| crystal | space group | functional | remark | highest-frequency Γ mode without LO–TO splitting [cm^-1] |
|---|---|---|---|---|
| CdScSbTe | R3m, no. 160 | PBEsol | without LO-TO splitting | 226 |